Computed values

compound; space group; case; method; directionally averaged tensile surface stress [N/m]
Rb2C6O4Br2·2H2O(11-1) surface; P2_1/c; top layer Br (out of BrH), then half a layer of Rb2O2, H (out of BrH) and OH; r2SCAN+rVV10; -0.2